r2SCAN+rVV10 predicts that PdTe2 in C2/m has a lowest bulk plasmon energy of 17.23 eV.
r2SCAN meta-GGA predicts that the 193Ir Mössbauer spectrum of VRuRhIr in Pmmm has a quadrupole splitting (QS) at the Ir site of -0.51 mm/s, a Vzz(Ir) of -3.32 ×10²¹ V/m² and an EFG asymmetry parameter η at the Ir site of 0.13.
When CuFe2O4 (spinel, Fd-3m) is measured, the saturation moment per atom is 0.186 μB (0 K). r2SCAN+U gives inverse spinel CuFe2O4 in Imma a magnetization M of 0.14 μB per atom.
r2SCAN with spin–orbit coupling gives Ni6RuPt5 in Immm an orbital magnetic moment of ruthenium with spins along the b axis of 0.102 Bohr magnetons and a Ru orbital magnetic moment (spin quantization axis along c) of 0.063 Bohr magnetons.
r2SCAN with spin–orbit coupling predicts that ZrFeRh4Zn2 in P4/mmm has a Fe orbital magnetic moment (spin quantization axis along c) of 0.058 Bohr magnetons, a Rh orbital magnetic moment (spin quantization axis along c) of 0.020 Bohr magnetons, a m_orb(Fe) for M ∥ a of 0.061 Bohr magnetons and a m_orb(Rh) for M ∥ a of 0.018 Bohr magnetons.
r2SCAN with HSE06 band edges gives the Al_{Sn} defect in SnGe3O8 in Immm (optimal growth conditions for forming the defect) (remark: further charges may be stable) an energy of formation for net charge +1 with the electron chemical potential at the VBM of 1.49 eV, an energy of formation for net charge 0 with the electron chemical potential at the VBM of 1.08 eV and an energy of formation for net charge -1 with the electron chemical potential at the VBM of 2.05 eV.
r2SCAN+rVV10 gives the sulvanite-type Cu3TaTe4(100)/cubic SrS(100) interface a separation work of 0.55 J m-2 and an interface dipole of 1.02 eV.
HSE06 hybrid DFT gives the Sb_{Mo} defect in 2H-MoS2 (remark: further charges may be stable) an acceptor level (-/0) above Ev of 0.23 eV and an acceptor level (-/0) below Ec of 1.10 eV.